First-principles data

- a-InGaZnO4 (low density, 5.24 g/cc), In atom (bonded to 6 O; 3.74 Å from the defect) at interstitial H (charge -1; as H on metal; nearest metals Ga at 1.6 Å, Zn at 1.8 Å, Ga at 3.0 Å, Zn at 3.2 Å and Ga at 3.3 Å): LAK on r2SCAN geometries (remark: such values missed their lab check, which had only other elements; a learned potential made the glass; usually not the lowest form at this charge) ¹¹⁵In NMR quadrupolar coupling parameter C_Q 123 MHz